DFT results

When BrCl3Ta (#12) is calculated with HSE06+D3(BJ), the cell volume per atom is 25.0 Å³/atom.
When AgAuLu (#107) is calculated with TM, the cell volume per atom is 19.5 Å³/atom.
We ran PET-OMat-S (machine-learned potential) on As3Mn4Ru8Sb (#221) (under uniaxial strain of -2.25% in the [001] direction) and found that its cell volume per atom is 14.0 Å³/atom.
When Ag3Pt (#194) (initially P63/mmc) is calculated with PBEsol, the cell volume per atom is 17.7 Å³/atom.
We ran HSE06 on Al6Nb (#12) and found that its cell volume per atom is 16.6 Å³/atom.
We ran HISS on NbPd8Ti (#83) (at 4 GPa) and found that its cell volume per atom is 14.7 Å³/atom.
When LaPd2 (#227) is calculated with PET-OMat-S (machine-learned potential), the cell volume per atom is 20.4 Å³/atom.
When AgHf3Mn2 (#123) (at 15 GPa) is calculated with r2SCAN+rVV10, the cell volume per atom is 15.4 Å³/atom.
We ran r2SCAN+D3(BJ) on xenon (#225) and found that its cell volume per atom is 61.2 Å³/atom.
We ran SevenNet-0 (machine-learned potential) on Ga3GeSr4 (#25) and found that its cell volume per atom is 30.9 Å³/atom.
We ran r2SCAN on FeV2 (#139) (remark: doubtful) and found that its cell volume per atom is 12.6 Å³/atom.
When GdSH (P4/nmm) (at 6 GPa) is calculated with BEEF-vdW, the cell volume per atom is 15.2 Å³/atom.